DFT results

We ran r2SCAN+rVV10 on zinc-blende-type AlN alloyed with Ca and V at cation fractions of 25% and 12.5%, respectively (σ = 0, single SQS configuration, Al$_{30}$Ca$_{12}$V$_{6}$N$_{48}$) (remark: not checked against measurements) and found that its energy relative to the rock salt phase is -167.6 meV per formula unit.
When zinc blende AlN with Sc on 58.3% of the cation sites (stress-free, one quasi-random Sc28Al20N48 cell) is calculated with r2SCAN+rVV10 (remark: not checked against measurements), the energy relative to the rock salt phase is 247.7 meV per formula unit.